First-principles data

Sb2Se2S (Pnma); DFT-LDA (remark: doubtful: it includes the strain energy of another functional's geometry); excess enthalpy over a mechanical mixture of Pnma Sb2Se3 and Pnma Sb2S3 8.749 meV per atom